HN(CH3)2* → N(CH3)2* + H* on Co/Si-terminated CoSi2(110) was studied in RPBE//rev-vdW-DF2 (remark: not checked against measurements), where its reaction energy relative to isolated adsorbed species, without coadsorbate interactions equals 0.11 eV.
The reaction Zr(NMe3)2* + 4 F* → ZrF4(NMe3)2(g) at the added Zr atom (originally bonded to 6 F) on β-ZrF4(100) with one additional formula unit of ZrF4 (1.54 nm² cell) was studied in RPBE//r²SCAN+rVV10 (remark: not checked against measurements), where its etch product desorption energy equals -0.47 eV.
Aluminum substituting for gallium complexed with an interstitial fluorine atom in InGaZnO4 (P2/m, #10) (with its cations ordered, net spin 1 μB at charge 0 and 0 μB at charge -1) was studied in DD-r²SCAN (remark: such values missed their lab check), where its photon energy of vertical emission on electron capture at charge 0, if radiative equals 0.93 eV, its vertical photoionization energy for electron emission from charge state -1 equals 3.64 eV, its vertical PL energy, valence band hole captured by the defect at q = -1 equals 0.44 eV and its vertical valence-band-to-defect transition energy, initial charge 0 equals 3.15 eV.
Within r²SCAN+rVV10, the 180-degree domain wall lying in (010) in ferroelectric Pca21 Hf0.5Zr0.5O2 (with the tetragonal pattern kept and the polar layers shifted by half a cell, cations ordered in planes that alternate along a) (remark: not checked against measurements) is found to have a domain-wall energy of 341.8 mJ/m², a barrier for the whole wall to move one step, with oxygen staying in its cation tetrahedron of 90.6 mJ/m², an electric field at which the rigid-wall migration barrier vanishes at 0 K, with oxygen staying inside its cation tetrahedron of 4.4 MV/cm, a change in polarization across the wall, with oxygen staying in its cation tetrahedron of 108.0 μC/cm2 and an interfacial expansion normal to the DW of 8 pm.
Within ωB97M-V/SMD//B3LYP-D4, Si-O scission by HF(aq) in SiF3-OGa(OH)2(H2O) (Ga silicate cluster) (3 further explicit waters, etchant at 1 mol/L, associative path) (remark: this method missed its lab check; includes the metal's uptake of water; the metal may hold too few waters; forms with a further bridge, which can be much lower, were left out) is found to have an Int3 adduct free energy vs. free reactants (25 °C) of -29.9 kJ/mol, a Gibbs free energy of the fourth intermediate (adduct) relative to the separated reactants at 25 °C of -31.1 kJ/mol, a Gibbs free energy at 25 °C of the fifth transition structure (breaking Si–O bond) referenced to the infinitely separated reactants of 3.3 kJ/mol and a Gibbs free energy of the product complex relative to the separated reactants at 25 °C of -13.2 kJ/mol.
Nitrogen substituting for oxygen complexed with nitrogen substituting for oxygen in bixbyite Y2O3 (charge +2, spin 1, about C2 symmetry, nucleus: O with 4 Y at 2.20 to 2.35 Å, 4.61 Å from the atom with the most spin, mean of 2 alike) was studied in DD-PBE0 on HSE06 geometries, where its isotropic hyperfine parameter a for ¹⁷O equals -1.01 MHz, its anisotropic ¹⁷O hyperfine coupling constant b (A∥ = a + 2b) equals -0.34 MHz, its ¹⁷O NQCC equals -0.80 MHz and its net unpaired spin inside the atomic Voronoi polyhedron equals 0.004 electrons.
Within r²SCAN-D4//ωB97X-D3(BJ), the gas-phase dissociative ionization e⁻ + CoCp(CO)(py) → Co(CO)(py)⁺ + Cp + 2 e⁻ (py: pyridine) (remark: not checked against measurements; the double hybrid and the other functionals disagree; a ground state's spin is unsure) is found to have a thermochemical reaction threshold ΔE(0 K) of 8.57 eV.
Within r²SCAN ΔSCF on r²SCAN+rVV10 geometries, a Cl atom (bonded to Ti of the surface; one of 2 alike) of reacted SOCl2 (split into S (on Si and Ti), O (on Si and Ti) and 2 × Cl (on Ti)) on clean C54-TiSi2(001) (coverage 0.64 per nm²) (remark: its lab check passed, but had no case like this; the thin slab distorts; the surface is metastable, as it has a lower form; other products may be lower) is found to have a Cl 2p3/2 binding energy (referenced to the Fermi level, calibrated to one measured line) of 197.94 eV.
Within r²SCAN+rVV10, an isolated slab of 6 cation layers cleaved from bulk rutile TiO2 (P42/mnm) along the (110) plane (2×1 cell, bare, doped with 2 N for O and 1 O vacancy per 38 Å² cell, dopants in the second cation layer) (remark: not checked against measurements; the k-mesh can miss a band edge) is found to have a depth of the valence band maximum below the vacuum level of the face near the dopants of 6.50 eV, an E_vac − E_VBM at the far surface of 7.52 eV, an electron affinity (E_vac − E_C), near-dopant face of 4.68 eV, a far-side electron affinity of 5.69 eV and a theoretical E_g (counting any surface states) of 1.8 eV.
Within DFT (r2SCAN), an In atom (bonded to 5 O; to 6 O without the defect; 2.80 Å from the defect) at interstitial H (charge +1; as a hydroxyl; nearest metals Zn at 2.5 Å, In at 2.8 Å, In at 2.9 Å, In at 2.9 Å and In at 3.0 Å) in amorphous 10:1:1 indium-gallium-zinc oxide (remark: such values missed their lab check, which had only other elements; a learned potential made the glass) is found to have an indium-115 quadrupolar coupling C_Q of 260 MHz and a quadrupolar asymmetry parameter η_Q of 0.71.
Within DFT (r2SCAN), Rh migration by the vacancy mechanism in Ti2N (P42/mnm) (on Ti's site, paired with a vacancy of Ti) (remark: this method missed its lab check) is found to have an E_a for diffusion at constant c_v of 1.76 eV.
Within r²SCAN+rVV10, the band of the symmetric Si-O stretch of O bonded to C and Si (mixed with the Si-C stretch of CH2 bonded to C and Si; one mode per cell) at the reacting site after the step O-H* + Si(nPr)(OMe)3 → O-Si(nPr)(OMe)2* + MeOH on amorphous SiO2 surface with 4.1 OH groups per nm² (1.5 nm² cell) (remark: one small patch, and a learned potential made the glass; the product may have lower forms) is found to have a mean internuclear distance r of the bonds taking part in the stretch of 1.639 Å, a bond-projected interatomic force constant in Cartesian coordinates of 23.7 eV/Å² and a relative contribution of the named vibration to the band of 32 %.
Within HSE06 on r²SCAN geometries, an O atom (bonded to 1 In and 3 Zn; 3.63 Å from the defect) at interstitial H (charge -1; as a hydroxyl; nearest metals Zn at 2.5 Å, Zn at 2.6 Å, Ga at 2.7 Å, In at 2.7 Å and In at 2.8 Å) in amorphous 5:1:6 indium-gallium-zinc oxide (remark: such values missed their lab check; a learned potential made the glass; it may ionize in a larger cell; metals trap two of the electrons, and in HSE06 such forms are almost never as stable as charge +1; includes a lasting rearrangement of the glass) is found to have a ¹⁷O quadrupole coupling constant (C_Q) of 3.22 MHz.
Within DFT (r2SCAN), an O atom (bonded to 2 Ga and 2 Zn; to 1 Ga and 2 Zn without the defect; 2.74 Å from the defect) at interstitial H (charge -1; as a hydroxyl; nearest metals Ga at 2.4 Å, Zn at 2.5 Å, Zn at 2.5 Å, Ga at 2.8 Å and Ga at 3.0 Å) in non-crystalline Ga-Zn oxide of metal composition Ga:Zn = 1:1 (remark: such values missed their lab check; a learned potential made the glass; metals trap two of the electrons) is found to have a ¹⁷O quadrupole coupling constant (C_Q) of -3.05 MHz and a quadrupolar asymmetry parameter η_Q of 0.81.
Within BEEF-vdW on rescaled rev-vdW-DF2 geometries, atomic N on the stepped Rh(211) surface (1.4 N atoms/nm², most stable site) (remark: the same calculation in rev-vdW-DF2 missed its lab check on pure metals) is found to have an adsorption energy for NH3(g) + * → N* + 3/2 H2(g) (negative if exothermic) of 0.31 eV.
Within r²SCAN ΔSCF on r²SCAN+rVV10 geometries, an N atom (in H3N2; bonded to H and N, and to Ga of the surface) of the adsorbed product of the step N2H4 → NHNH2* + H* (N2H4 dissociates at a bond to H) on bare GaN(10-10) surface (coverage 1.01 per nm²) (remark: not checked against measurements; the product may have lower forms) is found to have a N 1s core-electron binding energy shift (ΔCEBE) relative to N bound to 2 H and N in an isolated N2H4 molecule of -2.25 eV, an initial-state contribution to the N 1s core-level shift relative to N bonded to 2 H and N in gas-phase N2H4 of 0.41 eV and a final-state contribution to the N 1s core-level shift relative to N bonded to 2 H and N in gas-phase N2H4 of -2.66 eV.
CNH2(a) → NH2(a) + C(a), Ni2Al3(10-11), Al termination was studied in RPBE//rev-vdW-DF2, where its activation barrier relative to the adsorbed reactant equals 0.63 eV.
An O atom (bonded to 3 In; to 4 In without the defect; 1.37 Å from the defect) at interstitial H (charge -1; as a hydroxyl; nearest metals Zn at 2.4 Å, In at 2.6 Å, In at 2.6 Å, In at 2.7 Å and In at 2.9 Å) in amorphous In-Zn oxide (In:Zn = 5:1) was studied in HSE06 on r²SCAN geometries (remark: such values missed their lab check; a learned potential made the glass; metals trap two of the electrons, and in HSE06 such forms are almost never as stable as charge +1; includes a lasting rearrangement of the glass), where its ¹⁷O quadrupole coupling constant (C_Q) equals 3.82 MHz.
Interstitial Co in HfSiO4 (I41/amd) was studied in DFT (r2SCAN) (remark: a lower state may be missing), where its number of unpaired electrons per defect of charge +3 equals 0.0, its number of unpaired electrons per defect of charge +1 equals 2, its number of unpaired electrons per defect of charge 0 equals 1, its number of unpaired electrons per defect of charge -1 equals 0.0, its number of unpaired electrons per defect of charge -3 equals 0.0 and its Co local moment for q = +1 (PAW sphere) equals 1.88 Bohr magnetons.
Within PBEsol on HSE06 geometries, gallium substituting for germanium complexed with gallium substituting for germanium in rutile GeO2 (charge 0, spin 1, about Cs symmetry, nucleus: O with 3 Ge at 1.89 to 1.90 Å, 4.9 Å from the atom with the most spin, mean of 2 alike) (remark: not a gapped ground state in this method) is found to have an isotropic hyperfine parameter a for ¹⁷O of -1.31 MHz, an anisotropic ¹⁷O hyperfine coupling constant b (A∥ = a + 2b) of -3.47 MHz, a ¹⁷O NQCC of 7.03 MHz and a net unpaired spin inside the atomic Voronoi polyhedron of 0.043 electrons.
An In atom (bonded to 4 O; 3.74 Å from the defect) at an O vacancy (charge +2; the missing O was bonded to 2 Ga and 1 Zn; nearest metals Zn at 2.6 Å, Ga at 2.9 Å, Ga at 3.0 Å, Zn at 3.1 Å and Zn at 3.2 Å) in amorphous 1:1:2 indium-gallium-zinc oxide was studied in DFT (r2SCAN) (remark: not checked against measurements; a learned potential made the glass; includes a lasting rearrangement of the glass; without the cell's charged background, about 0.2 eV higher per unit of positive charge; with the core hole its sign may differ), where its In 1s XPS binding energy shift (initial-state approximation) referenced to the mean of all In sites in the defect-free film equals 0.56 eV and its initial-state In 1s core-level binding energy shift relative to the same atom in the defect-free structure equals 0.12 eV.
Ru2/H-Si(111), with one H on every top Si atom (lowest form found, including any reaction with the surface) was studied in r²SCAN+rVV10 (remark: this method missed its lab check; an atom lies within the surface; the lowest form lies wholly beneath the top layer; it reacts with the surface, and a lower structure may well be missing), where its per-atom dissociation energy of the supported cluster into isolated adatoms equals 0.32 eV, its formation energy per atom relative to the bulk metal equals 1.49 eV and its E_bind per atom, free-atom reference (positive = stable) equals 5.18 eV.
Within DFT (PBEsol), diffusion of the pair of substitutional Cl and a vacancy on N sites along the Σ3 (111)[1-10] symmetric tilt grain boundary in rock-salt TiN (remark: not checked against measurements) is found to have a defect segregation energy with respect to bulk TiN (negative = bound) of -0.47 eV.
Within transition-state theory on RPBE//r²SCAN+rVV10, the etch step (*C)3CF + HF(g) → (*C)2CF2 + *CH (HF breaking the C-C back bond) on diamond(111) with one F on each top C atom (0.88 nm² cell) (remark: r2SCAN+rVV10 missed its lab check on barriers) is found to have a log10 of the forward rate per vacant site (s⁻¹) from the gas at a reactant partial pressure of 1 Torr and 25 °C of -177.5, a log10 of the forward rate per vacant site (s⁻¹) from the gas at a reactant partial pressure of 1 Torr and 250 °C of -100.3 and a log10 of the forward rate per vacant site (s⁻¹) from the gas at a reactant partial pressure of 1 Torr and 600 °C of -59.2.
HF cleavage of Si-C in Si(OH)3-CH2F(aq), a cluster model of a low-κ film as made or after plasma (3 further explicit waters, etchant at 1 mol/L, associative path) was studied in ωB97M-V/SMD//B3LYP-D4 (remark: this method missed its lab check), where its in vacuo electronic energy contribution to the free energy of activation at 25 °C equals 71.0 kJ/mol, its continuum solvation component of the Gibbs free energy barrier at 25 °C equals 17.9 kJ/mol, its ZPE contribution to ΔG‡ at 25 °C equals 5.5 kJ/mol, its ΔH_therm contribution to ΔG‡(25 °C) equals -2.8 kJ/mol and its −TΔS‡ at 25 °C equals 56.1 kJ/mol.
Within ωB97X-D3(BJ), the product complex of the gas-phase ligand exchange Ti(CH3)CpCl2 + Al(CH3)3 → Ti(CH3)2CpCl + Al(CH3)2Cl (singlet) is found to have a r_Al–Cl (bond formed during the reaction) of 2.26 Å and a Mayer bond order (MBO) of the Al–Cl bond created during the reaction of 0.64.
Within BEEF-vdW on rescaled rev-vdW-DF2 geometries, atomic nitrogen occupying a subsurface interstice of silicon/titanium-terminated Ti5Si3(0001) (the most weakly bound atom of an adsorbed layer of 4.2 N atoms/nm² (2 per cell), with the others left on the surface, most stable site 2.15 to 4.3 Å deep) (remark: the same calculation in rev-vdW-DF2 missed its lab check on pure metals; reference state: metastable, as a structure with one of the layer's atoms under the surface lies lower) is found to have a ΔE vs. N(ads) of -3.00 eV.
the Ge dangling bond backed by Si_2Ge, with added F, in the interface region of SiO2 on a strain-relaxed Si0.5Ge0.5(001) substrate (0.9 Å into the Si0.5Ge0.5 from interface 1) was studied in hybrid DFT (HSE06) (remark: one site in one model; the site was built around H, so may be tight; a lower structure may be missing; the passivant doesn't stay bonded at the defect; the defect moves or rebonds away from this site; not checked against measurements), where its binding energy of F relative to a free F atom (positive if bound), charge state -1 before and after binding equals 3.60 eV.
Within TASK on r²SCAN+rVV10 geometries, 2H-WSe2 (P63/mmc) substitutionally doped with iron to 6.7×10²⁰ cm⁻³ (4.17% of the tungsten sites) (bulk layered crystal, periodic array of neutral dopants, at the undoped r2SCAN+rVV10 lattice, site symmetry -6m2, no spin-orbit coupling) (remark: not checked against measurements; another form is close in energy, and other methods may prefer it) is found to have a total magnetization per dopant atom of 2 Bohr magnetons, an on-site magnetic moment of iron of 3.47 Bohr magnetons and a magnetic moment on the atoms neighboring Fe of 0.44 Bohr magnetons.
Within LAK on r²SCAN geometries, 4H-SiC:Se (P63mc, [Se] = 3.0×10²¹ cm⁻³, 6.25% of C sites) (periodic array of neutral dopants, site beside 4 Si (hexagonal), at the undoped r2SCAN lattice, site symmetry 3m, no spin-orbit coupling) (remark: not checked against measurements; the structure may be peculiar to so small a cell; another form is close in energy, and other methods may prefer it; the conduction band edge is ill-defined) is found to have a doping-induced shift of the lowest level of the split conduction band edge of -2.885 eV, a spectral weight of the lowest level of the split conduction band edge of 11 %, an energy of the second-lowest split conduction-band-edge level in the doped crystal relative to the undoped edge of -0.400 eV, a spectral weight of the second-lowest sublevel of the split CBM of 16 %, a change in energy on doping of the third-lowest component of the split conduction band edge of -0.105 eV and a spectral weight of the third-lowest split conduction-band-edge level of 39 %.
Ar bound to the N vacancy in TaN (P-62m, #189) (Ar next to 5 Ta and 4 N) was studied in r²SCAN+rVV10 on rescaled r²SCAN geometries (remark: not checked against measurements; the small cell strains the interstitial, raising its energy), where its binding energy of interstitial argon to the vacancy excluding ZPE (positive for attraction) equals 2.14 eV and its zero-point-corrected vacancy binding energy E_bind of interstitial Ar (ZPE from r2SCAN, positive when binding is favorable) equals 2.16 eV.
the aqueous cleavage of the Si-Si bond of SiF3-SiH2BH3⁻ (a cluster model of boron-doped silicon) by HF (3 further explicit waters, etchant at 1 mol/L) was studied in PBE0-D3(BJ)/SMD//B3LYP-D4 (remark: this method missed its lab check), where its Gibbs energy change ΔG for forming the prereaction complex from the separated reactants at 25 °C equals 25.4 kJ/mol and its Gibbs free energy of the product complex relative to the separated reactants at 25 °C equals -70.4 kJ/mol.